DFT results

Q: What does HSE06 on r2SCAN geometries give for an O atom (bonded to 2 In, 1 Ga and 1 Zn at 1.87 to 2.30 Å) in amorphous InGaZnO4 cooled from the melt at 270 K/ps (defect-free, quenched sample 4) (remark: such values missed their lab check; a learned potential made the glass; the sign means little, as η is near 1)?
A: The quadrupole coupling C_Q of ¹⁷O is 1.07 MHz.

Q: What does HSE06 on r2SCAN geometries give for an O atom (bonded to 1 In, 1 Ga and 2 Zn; 2.69 Å from the defect) at interstitial H (charge -1; as a hydroxyl; nearest metals Zn at 2.4 Å, In at 2.6 Å, In at 2.7 Å, In at 2.7 Å and In at 2.8 Å) in non-crystalline In–Ga–Zn oxide with [In]:[Ga]:[Zn] = 5:1:3 (remark: such values missed their lab check; a learned potential made the glass; it may ionize in a larger cell; metals trap two of the electrons, and in HSE06 such forms are almost never as stable as charge +1)?
A: The quadrupole coupling C_Q of ¹⁷O is 2.23 MHz.